At the RPBE//rev-vdW-DF2 level, the dissociation SiCl4* → SiCl3* + Cl* on the mixed Ni/Si-terminated NiSi(111) surface precovered with 1.9 dmap per nm² (1.54 nm² cell, dmap: 1-dimethylamino-2-propoxide) (remark: the layer has a lower arrangement that the search missed; DFT didn't follow the whole path) shows an apparent activation barrier, referenced to the gas-phase reactant of 1.76 eV.

According to r2SCAN-D4//ωB97X-D3(BJ), the gas-phase abstraction SiH(N(CH3)2)3 + CH3 → SiH(N(CH2)(CH3))(N(CH3)2)2 + CH4 (remark: the same calculation in ωB97M-V missed its lab check on activation energies) has a ΔH‡ (298 K, doublet path, vs. separated reactants) of 15.1 kJ mol⁻¹.

According to HSE06 hybrid DFT, Rh on Hf's site in HfZrO4 (Pc) (polar orthorhombic phase, Hf and Zr in alternate (001) planes, charge 0, spin 1/2, about C1 symmetry, nucleus: O with 1 Hf at 2.02 Å and 2 Zr at 2.02 to 2.13 Å, 2.81 Å from the atom with the most spin) has a ¹⁷O HFC principal value Aii (lowest in magnitude) of -4.21 MHz, a ¹⁷O principal hyperfine coupling constant (middle by magnitude) of -4.39 MHz, a ¹⁷O principal hyperfine coupling constant (largest in magnitude) of -12.1 MHz and a core-polarization contribution to the ¹⁷O isotropic hyperfine coupling constant of 1.82 MHz.

At the harmonic transition-state theory on rev-vdW-DF2 level, the reaction Al(dmap)(CH3)2* → Al(dmap)(CH3)* + CH3* on Al-terminated NiAl(100) (dmap: 1-dimethylamino-2-propoxide) (remark: this method missed its lab check on barriers; no saddle, as the path falls straight to the products) shows a log10(kf/s⁻¹) at 200 °C of 12.7, a log10(kf/s⁻¹) at 300 °C of 12.7, a log10(kf/s⁻¹) at 400 °C of 12.7, a log₁₀(k_−1/s⁻¹), reverse step, per site with θ = 1 for each reacting adsorbate, T = 300 °C of 7.5 and a log10 of the reaction probability per gas-surface collision at 300 °C of 0.0.

According to r2SCAN on HSE06 geometries, a complex of a boron-on-nitrogen antisite and an oxygen substitutional on nitrogen in h-boron nitride (at the measured lattice, charge 0, spin 1/2, about C1 symmetry, nucleus: N with 3 B at 1.44 to 1.45 Å, 3.25 Å from the atom with the most spin) (remark: in a test radical the isotropic part was over 25% off the all-electron value) has an a_iso(¹⁴N) of 3.94 MHz and a ¹⁴N anisotropic hyperfine constant b (A∥ = a + 2b) of 0.96 MHz.

At the r2SCAN-D4//ωB97X-D3(BJ) level, gaseous Cr(CO)4(SMe2) (name: tetracarbonyl(dimethyl sulfide)chromium) (remark: not checked against measurements; the double hybrid and the other functionals disagree) shows a vertical IP of 7.46 eV.

At the DFT (PBEsol) level, the band of the O-H stretch of weakly hydrogen-bonded OH bonded to Si and Zr (one mode per cell) at the reacting site after the step Zr-O-H* + HfCl4 → Zr-O-HfCl3* + HCl (earlier: ZrCl4 binds at O-H and loses Cl as HCl, then H2O replaces the grafted group's Cl with OH, releasing HCl (three times)) on α-cristobalite SiO2(101) with a single-silanol density of 4.9 nm⁻² (1.6 nm² cell) (remark: the product may have lower forms) shows a d_avg of the bonds involved in the stretching mode of 0.989 Å.

According to harmonic transition-state theory on r2SCAN+rVV10//rev-vdW-DF2, the reaction Al(CH3)3* → Al(CH3)2* + CH3* on Al-terminated RuAl(100) precovered with 1.2 (EtCp) per nm² (1.61 nm² cell) (remark: the same calculation in rev-vdW-DF2 missed its lab check on clean surfaces' barriers; the barrier may be too high, as the path starts above the reactants' lowest state; the saddle has no imaginary mode on a rigid slab; the layer rearranges into a higher form than its reference, and a lower one may exist; the search may have missed a lower arrangement of the layer; may be too fast, as any rise to the separated fragments isn't counted) has a log10(kf/s⁻¹) at 200 °C of 5.0, a log10(kf/s⁻¹) at 300 °C of 6.4, a log10(kf/s⁻¹) at 400 °C of 7.3 and a log10(sr) at 300 °C, with sr the reactive sticking coefficient without blocking by the layer of -0.4.

According to r2SCAN on r2SCAN+rVV10 geometries, a free-standing (111) slab of polar orthorhombic (Pca21) ZrO2 with 6 cation layers (polar axis c, with 1 × (OH⁻ added on the positive face and H⁺ added on the negative face), doped with 1 La for Zr and 1 interstitial H per 46 Å² cell, dopants in the outermost cation layer at the polarization's positive face) (remark: not checked against measurements; sensitive to the arrangement of H) has a change in vacuum-level offset upon doping (positive-polarization face minus negative-polarization face) of -0.62 eV.

According to rev-vdW-DF2//r2SCAN+rVV10, the etch step (*GeH)(*Si)2Si(OH) + HCl(g) → (*GeH)(*Si)SiCl(OH) + *SiH (HCl breaking the Si-Si back bond) on Si0.5Ge0.5(100), OH-terminated Si and H-terminated Ge in each dimer, on alternate sides of the row (at a site where one Si atom starts bonded to O at 1.66, Si at 2.35, Si at 2.37, Ge at 2.47 Å, 1.22 nm² cell) (remark: not checked against measurements; one random arrangement of the alloy) has an E_ads before reaction (negative = bound) of -0.45 eV and an E(product) − E(separated reactants) of -0.60 eV.

According to DD-r2SCAN, a copper substitutional on titanium in rutile titanium dioxide (net spin 3 μB at charge 0 and 2 μB at charge -1) (remark: the same atoms are lower as another defect; depends on the cell's size; the host also self-traps holes; from an extrapolated curve; such barriers missed their lab check, and real ones can be far lower) has a classical barrier for hole capture at charge state -1 (configuration-coordinate diagram) of 0.11 eV and a Marcus barrier height for hole trapping at the defect with charge -1 of 0.10 eV.

At the r2SCAN meta-GGA level, layered hexagonal AlN co-doped with 4.17 cat% Be and 4.17 cat% Ti, held flat (stress-free, one quasi-random Al44Be2Ti2N48 cell) (remark: not checked against measurements) shows an energy referenced to the wurtzite polymorph of 202.8 meV per formula unit.